Simulation summary

β-Zn2V2O7 [C2/m], substitutional Co impurity at the vanadium site, dopant: Co, 16.7% by LDA+U -> net spin moment of the cell 4 μB, largest spin moment on one atom 2.642 μB
CaF2 [Fm-3m], substitutional O impurity at the F site, dopant: O, 3.12% by DFT-PBEsol -> net spin moment of the cell 1 μB, largest spin moment on one atom 0.821 μB